Ag on the Si site (Ag_Si) in zinc-blende SiGe (F-43m, #216) (an ordered alloy, charge 0, spin 1/2, about Cs symmetry) was studied in PBEsol on HSE06 geometries (remark: not the lowest state that a search found; not HSE06's ground state; may be spin-contaminated; sensitive to the k-mesh), where its net spin on all the Ag atoms equals 0.11 electrons, its net spin on all the Ge atoms equals 0.56 electrons and its net spin on all the Si atoms equals 0.32 electrons.
Sn diffusion along the coincidence interface of Cu(111) with C-terminated 3C-SiC(-1-1-1) (matched at 13:9 surface cells, rotated by 13.9°, SiC strained by -1.4% and -1.4%) was studied in r2SCAN meta-GGA (remark: this method missed its lab check; an idealized interface), where its activation energy including any defect formation (along [-101]) equals 1.61 eV, its activation energy including any defect formation (along [1-21]) equals 1.61 eV, its activation energy in the easiest direction minus the bulk's equals -0.06 eV and its activation energy in the easiest direction minus the bulk's, plus the segregation energy equals -0.36 eV.
Within RPBE, Ag at the coincidence interface of Ru(0001) with N-terminated TiN(111) (one solute atom per 1.01 nm², matched at 16:13 surface cells, rotated by 13.9°, TiN strained by 0.3% and 0.3%) (remark: the same calculation in r2SCAN missed its lab check; an idealized interface, with no sites tried inside the TiN) is found to have a Rice-Wang change in the work of separation per solute atom (negative if embrittling) (solute on the TiN fracture surface) of -0.81 eV.
Within r²SCAN with semicore states, an O atom (bonded to 3 Ga at 1.80 to 1.98 Å) in non-crystalline In-Ga oxide of metal composition In:Ga = 1:2 (defect-free, quenched sample 4) (remark: such values missed their lab check; a learned potential made the glass) is found to have a quadrupole coupling C_Q of ¹⁷O of 4.64 MHz.
diamond (Fd-3m structure) in which aluminum substitutes for 3.12% of the carbon atoms (5.5×10²¹ impurities per cubic centimeter) (periodic array of neutral dopants, at the undoped r2SCAN lattice, site symmetry -43m) was studied in r2SCAN meta-GGA (remark: not checked against measurements; the moment in the relaxation may come from a coarse k-mesh), where its magnetic moment per dopant equals 0.87 μB.
Within HISS, the fluorine–oxygen-vacancy complex in the vicinity of the Si(001)–HfO2 interface (2.7 Å into the amorphous HfO2 from interface 1, the upper (001) face of Si against HfO2) (remark: one site in one model; a nearby site is lower; a lower state of another sort isn't counted; not checked against measurements) is found to have a binding energy (positive if bound) relative to a free F atom (charge +1 before and after) of 6.96 eV.
an adlayer of Cp on Si/Ti-terminated C54-TiSi2(131) (axes a < b < c) (1.84 nm² cell) was studied in rev-vdW-DF2, where its work function (0.5 per nm²) equals 4.28 eV, its mean Bader charge per adsorbate (0.5 per nm²) equals -0.47 e, its work function (1.1 per nm²) equals 4.22 eV, its mean Bader charge per adsorbate (1.1 per nm²) equals -0.49 e, its work function (1.6 per nm²) equals 4.18 eV and its mean Bader charge per adsorbate (1.6 per nm²) equals -0.49 e.
Reacted SiCl4 (split into ClSi (on Ta) and 3 × Cl (on Ta)) on pristine Ta(110) (coverage 0.81 per nm²) was studied in r²SCAN on r²SCAN+rVV10 geometries (remark: other products may be lower), where its work function with the adsorbate equals 4.78 eV.
Within DFT (PBEsol), the band of the antisymmetric Hf-Cl stretch of Cl bonded to Hf (mixed with the torsion of OH bonded to Si; one mode per cell) at the reacting site before the step O-HfCl3* + H2 → O-HfHCl2* + HCl (earlier: HfCl4 binds at O-H and loses Cl as HCl) on α-cristobalite SiO2(101) with 4.9 single silanols per nm² (1.6 nm² cell) (remark: not checked against measurements; less sure, as it couples to atoms that were held; rough, from few k-points) is found to have an infrared intensity (per cell, summed over both in-plane directions) of 23 km/mol.
Within dielectric-dependent r²SCAN hybrid on r²SCAN geometries, Ti substituting for Si at the Si-core Lomer edge dislocation in carborundum (F-43m, #216) (Burgers vector 1/2⟨110⟩, line along ⟨110⟩, glide plane (001), core structure: 5/7 ring, one defect per 12.3 Å of line) (remark: the same calculation in r2SCAN missed its lab check in Si; the crystal between the cell's cores is strongly sheared) is found to have a binding energy to the dislocation (positive if they attract, charge 0) of 1.28 eV.
Within harmonic transition-state theory on optB88-vdW//rev-vdW-DF2, the bond-breaking step that turns adsorbed SiF3N(CH3)2 into adsorbed SiF2N(CH3)2 plus fluorine adatom on Si/Ti-terminated Ti5Si3(0001) (remark: the same calculation in rev-vdW-DF2 missed its lab check on barriers; the program warned about an electronic state; the barrier may be too low, as DFT didn't follow the whole path) is found to have a log10 of the forward rate constant in s⁻¹ (200 °C) of 11.9, a log10 of the forward rate constant in s⁻¹ (300 °C) of 12.1, a log10 of the forward rate constant in s⁻¹ (400 °C) of 12.3, a log10 of the backward rate constant in s⁻¹ (300 °C, per site at unit coverages) of -1.2 and a log10 of the reaction probability per collision from the gas (300 °C) of 0.0.
Within RPBE ΔSCF on r²SCAN+rVV10 geometries, a surface O atom (bonded to Ir, and to Ti of the adsorbate; 0.7 Å above the adsorbate-free surface's top heavy atom) beside intact adsorbed TiF4 on Ir(111) surface with a 1/4 ML (2×2) oxygen overlayer in fcc hollow sites (coverage 0.98 per nm²) (remark: its lab check passed, but had no case like this; partly dissociated, with a bond stretched by over 18%; a bond of the surface opens) is found to have a core-level O 1s binding energy (from the Fermi level, calibrated to one measured line) of 529.21 eV.